When aqueous Si(CH3)-O at a corner of the cage Si4O6, whose other corners bear H (before any attack on the bond shown by the dash) is calculated with ωB97M-V/SMD//B3LYP-D4, the Si-O Wiberg bond order (bond to the leaving group) is 0.70, the intrinsic atomic orbital charge on the central Si is 1.81 e, the intrinsic atomic orbital charge on the leaving O is -1.01 e, the HOMO energy is -11.878 eV and the LUMO energy (may be a diffuse state) is 0.880 eV. We ran ωB97M-V/SMD//B3LYP-D4 on the second transition state in the aqueous cleavage of the Si-O bond of Si(OH)2-O in the ring Si(OH)2O(Si(OH)2O)2 (a cluster model of strained SiO2) by H3PO4 (3 further explicit waters, etchant at 1 mol/L, associative path; at this point: Si-O breaks and 3 H transfers) and found that its Si-O Wiberg bond order (bond to the leaving group) is 0.33, its intrinsic atomic orbital charge on the central Si is 1.90 e and its intrinsic atomic orbital charge on the leaving O is -0.94 e. We ran ωB97M-V/SMD//B3LYP-D4 on the second transition state in the aqueous cleavage of the Si-O bond of Si(CH3)2(OH)-OSiH3 (a cluster model of a low-k organosilicate) by HF (3 further explicit waters, etchant at 1 mol/L, associative path; at this point: H transfer) and found that its Si-O Wiberg bond order (bond to the leaving group) is 0.50, its intrinsic atomic orbital charge on the central Si is 1.72 e and its intrinsic atomic orbital charge on the leaving O is -1.02 e. We ran ωB97M-V/SMD//B3LYP-D4 on the SiO₂ model cluster Si(OSiH₃)₂(OH)-OH at the first transition state of its silicon–oxygen bond cleavage by H₃PO₄ in aqueous medium (3 further explicit waters, etchant at 1 mol/L, associative path; at this point: Si-O forms) and found that its Si-O Wiberg bond order (bond to the leaving group) is 0.67, its intrinsic atomic orbital charge on the central Si is 1.90 e, its intrinsic atomic orbital charge on the leaving O is -0.84 e and its Si-O Wiberg bond order (forming bond) is 0.22. When the second transition state in the aqueous cleavage of the Si-O bond of Si(OH)3-OAs(OH)2 (a cluster model of arsenic-doped oxide) by acid hydrolysis with H3O⁺ (3 further explicit waters, etchant at 1 mol/L, associative path; at this point: Si-O breaks and H transfer) is calculated with ωB97M-V/SMD//B3LYP-D4, the Si-O Wiberg bond order (bond to the leaving group) is 0.36, the intrinsic atomic orbital charge on the central Si is 1.88 e and the intrinsic atomic orbital charge on the leaving O is -0.77 e. When the second transition state in the aqueous cleavage of the Si-O bond of Si(CH=CH2)(OH)2-OSiH3 (a cluster model of a low-k film or a silane's monolayer) by water (helped by H3PO4) (3 further explicit waters, etchant at 1 mol/L, associative path; at this point: H transfer) is calculated with ωB97M-V/SMD//B3LYP-D4, the Si-O Wiberg bond order (bond to the leaving group) is 0.50, the intrinsic atomic orbital charge on the central Si is 1.75 e and the intrinsic atomic orbital charge on the leaving O is -0.99 e. When the second transition state in the aqueous cleavage of the Si-O bond of Si(OH)3-OZr(OH)3 (a cluster model of a silicate of Zr) by F⁻ (3 further explicit waters, etchant at 1 mol/L, associative path; at this point: Si-O breaks) is calculated with ωB97M-V/SMD//B3LYP-D4, the Si-O Wiberg bond order (bond to the leaving group) is 0.24, the intrinsic atomic orbital charge on the central Si is 1.93 e and the intrinsic atomic orbital charge on the leaving O is -0.85 e. We ran ωB97M-V/SMD//B3LYP-D4 on Si(OH)₃-OH dissolved in water (before any attack on the bond shown by the dash) and found that its Si-O Wiberg bond order (bond to the leaving group) is 0.75, its intrinsic atomic orbital charge on the central Si is 1.97 e, its intrinsic atomic orbital charge on the leaving O is -0.92 e, its HOMO energy is -11.397 eV and its LUMO energy (may be a diffuse state) is 0.559 eV. When the fourth transition state in the aqueous cleavage of the Si-O bond of Si(OH)F2-OSiH3 (a cluster model of SiO2) by water (helped by H2PO4⁻) (3 further explicit waters, etchant at 1 mol/L, associative path; at this point: Si-O breaks) is calculated with ωB97M-V/SMD//B3LYP-D4, the Si-O Wiberg bond order (bond to the leaving group) is 0.26, the intrinsic atomic orbital charge on the central Si is 1.98 e and the intrinsic atomic orbital charge on the leaving O is -0.87 e. When the second intermediate in the aqueous cleavage of the Si-O bond of SiF3-OSi(OH)3 (a cluster model of SiO2) by H2F3⁻ (3 further explicit waters, etchant at 1 mol/L, associative path; at this point: adduct) is calculated with ωB97M-V/SMD//B3LYP-D4, the Si-O Wiberg bond order (bond to the leaving group) is 0.54, the intrinsic atomic orbital charge on the central Si is 1.99 e and the intrinsic atomic orbital charge on the leaving O is -1.04 e. When the first intermediate in the aqueous cleavage of the Si-O bond of SiF3-OGe(OH)3 (a cluster model of SiGe's oxide) by HF (3 further explicit waters, etchant at 1 mol/L, associative path; at this point: adduct) is calculated with ωB97M-V/SMD//B3LYP-D4, the Si-O Wiberg bond order (bond to the leaving group) is 0.69, the intrinsic atomic orbital charge on the central Si is 2.05 e and the intrinsic atomic orbital charge on the leaving O is -0.98 e. When the third intermediate in the aqueous cleavage of the Si-O bond of Si(OSiH3)2(OCH3)-OSiH3 (a cluster model of SiO2) by water (helped by H3PO4) (3 further explicit waters, etchant at 1 mol/L, associative path; at this point: adduct) is calculated with ωB97M-V/SMD//B3LYP-D4, the Si-O Wiberg bond order (bond to the leaving group) is 0.58, the intrinsic atomic orbital charge on the central Si is 1.86 e and the intrinsic atomic orbital charge on the leaving O is -1.00 e. When Si(OH)F₂-OH dissolved in water (before any attack on the bond shown by the dash) is calculated with ωB97M-V/SMD//B3LYP-D4, the Si-O Wiberg bond order (bond to the leaving group) is 0.80, the intrinsic atomic orbital charge on the central Si is 2.09 e, the intrinsic atomic orbital charge on the leaving O is -0.91 e, the HOMO energy is -12.436 eV and the LUMO energy (may be a diffuse state) is 0.574 eV. We ran ωB97M-V/SMD//B3LYP-D4 on the first intermediate in the aqueous cleavage of the Si-O bond of Si(OSiH3)3-OH (a cluster model of SiO2) by HF2⁻ (3 further explicit waters, etchant at 1 mol/L, associative path; at this point: adduct) and found that its Si-O Wiberg bond order (bond to the leaving group) is 0.68, its intrinsic atomic orbital charge on the central Si is 1.89 e, its intrinsic atomic orbital charge on the leaving O is -0.87 e and its Si-F Wiberg bond order (new bond) is 0.45. When the third intermediate in the aqueous cleavage of the Si-O bond of Si(OSiH3)(OH)2-OSiH3 (a cluster model of SiO2) by HF with H3O⁺ (3 further explicit waters, etchant at 1 mol/L, its parts already together, associative path; at this point: adduct) is calculated with ωB97M-V/SMD//B3LYP-D4, the Si-O Wiberg bond order (bond to the leaving group) is 0.37, the intrinsic atomic orbital charge on the central Si is 1.93 e, the intrinsic atomic orbital charge on the leaving O is -0.83 e and the Si-F Wiberg bond order (new bond) is 0.53. We ran ωB97M-V/SMD//B3LYP-D4 on the reaction intermediate for cleavage of the Si–O bond in Si(OSiH₃)₂Cl-OSiH₃ (SiO₂ cluster model) by H₃PO₄ in aqueous solution (3 further explicit waters, etchant at 1 mol/L, associative path; at this point: adduct) and found that its Si-O Wiberg bond order (bond to the leaving group) is 0.69, its intrinsic atomic orbital charge on the central Si is 1.81 e and its intrinsic atomic orbital charge on the leaving O is -0.99 e. We ran ωB97M-V/SMD//B3LYP-D4 on the second transition state in the aqueous cleavage of the Si-O bond of SiF3-OSi(OH)3 (a cluster model of SiO2) by water (helped by F⁻) (3 further explicit waters, etchant at 1 mol/L, associative path; at this point: Si-O breaks and H transfer) (remark: the vibrations don't confirm a saddle) and found that its Si-O Wiberg bond order (bond to the leaving group) is 0.20, its intrinsic atomic orbital charge on the central Si is 2.06 e and its intrinsic atomic orbital charge on the leaving O is -0.90 e. We ran ωB97M-V/SMD//B3LYP-D4 on the first intermediate species in the splitting of the Si–O linkage of Si(OH)F₂–OSiH₃ (a molecular cluster model of SiO₂) by H₃PO₄ attack in water (3 further explicit waters, etchant at 1 mol/L, associative path; at this point: adduct) and found that its Si-O Wiberg bond order (bond to the leaving group) is 0.66, its intrinsic atomic orbital charge on the central Si is 1.97 e and its intrinsic atomic orbital charge on the leaving O is -1.01 e. We ran ωB97M-V/SMD//B3LYP-D4 on the third transition state in the aqueous cleavage of the Si-O bond of Si(OH)3-OSiF3 (a cluster model of SiO2) by water (helped by H3PO4) (3 further explicit waters, etchant at 1 mol/L, associative path; at this point: Si-O breaks and H transfer) and found that its Si-O Wiberg bond order (bond to the leaving group) is 0.22, its intrinsic atomic orbital charge on the central Si is 1.90 e and its intrinsic atomic orbital charge on the leaving O is -1.02 e. When the second transition state of H₂SO₄-aided water attack on the SiO₂ model cluster Si(OH)₂F-OSiH₃ in aqueous solution (Si–O cleavage pathway) (3 further explicit waters, etchant at 1 mol/L, its parts already together, associative path; at this point: H transfer) is calculated with ωB97M-V/SMD//B3LYP-D4, the Si-O Wiberg bond order (bond to the leaving group) is 0.52, the intrinsic atomic orbital charge on the central Si is 1.93 e and the intrinsic atomic orbital charge on the leaving O is -1.00 e. When the third transition state in the aqueous cleavage of the Si-O bond of Si(OH)2F-OSi(OH)3 (a cluster model of SiO2) by H2O2 (keeping its O-O bond) (3 further explicit waters, etchant at 1 mol/L, associative path; at this point: Si-O breaks) is calculated with ωB97M-V/SMD//B3LYP-D4, the Si-O Wiberg bond order (bond to the leaving group) is 0.21, the intrinsic atomic orbital charge on the central Si is 1.96 e and the intrinsic atomic orbital charge on the leaving O is -0.88 e. When the second transition state in the aqueous cleavage of the Si-O bond of Si(OSiH3)F2-OSiH3 (a cluster model of SiO2) by water (helped by ethylenediamine) (3 further explicit waters, etchant at 1 mol/L, associative path; at this point: 2 H transfers) is calculated with ωB97M-V/SMD//B3LYP-D4, the Si-O Wiberg bond order (bond to the leaving group) is 0.69, the intrinsic atomic orbital charge on the central Si is 1.96 e and the intrinsic atomic orbital charge on the leaving O is -1.02 e. We ran ωB97M-V/SMD//B3LYP-D4 on the third transition state in the aqueous cleavage of the Si-O bond of Si(OH)3-OGa(OH)2(H2O) (a cluster model of a silicate of Ga) by water (3 further explicit waters, in pure water, associative path; at this point: Si-O breaks) and found that its Si-O Wiberg bond order (bond to the leaving group) is 0.21, its intrinsic atomic orbital charge on the central Si is 1.90 e and its intrinsic atomic orbital charge on the leaving O is -0.85 e. When the third transition state in the aqueous cleavage of the Si-O bond of Si(OSiH3)2F-OSiH3 (a cluster model of SiO2) by H3PO4 with H3O⁺ (3 further explicit waters, etchant at 1 mol/L, its parts already together, associative path; at this point: Si-O breaks) is calculated with ωB97M-V/SMD//B3LYP-D4, the Si-O Wiberg bond order (bond to the leaving group) is 0.21, the intrinsic atomic orbital charge on the central Si is 1.96 e and the intrinsic atomic orbital charge on the leaving O is -0.85 e.